Simulation summary

Calculations on CdThNAs in R-3m (+0.75% [11-20] uniaxial strain) with r²SCAN yield a calculated smallest direct gap of 0.938 eV.
Calculations on Ti2Si3C5 in I-4m2 with BEEF-vdW yield a calculated smallest direct gap of 0.465 eV.
Calculations on scheelite zirconium germanate (P = 5 GPa) with LAK yield a calculated smallest direct gap of 5.043 eV.
Calculations on Mg3SnSeTe3 in Pmm2 with HISS yield a calculated smallest direct gap of 1.919 eV.
With r²SCAN, we obtain for Ba2SrV2O8 in R-3m a calculated smallest direct gap of 4.347 eV.
Calculations on YGe2NbO8 in I-4 with CAM-B3LYP yield a calculated smallest direct gap of 7.824 eV, a shear modulus (Hill average) of 92.97 GPa, a Young's modulus (Hill average) of 244.3 GPa, an elastic constant C11 of 410.6 GPa, an elastic constant C12 of 179.7 GPa and an elastic constant C13 of 138.4 GPa.
Calculations on ordered SrTe0.25Se0.75 in R-3m with optB88-vdW yield a calculated smallest direct gap of 2.325 eV.
Calculations on Al2Ga3PAs4 in R3m (cell parameters taken from In3Al2PAs4) with r²SCAN yield a calculated smallest direct gap of 0.582 eV.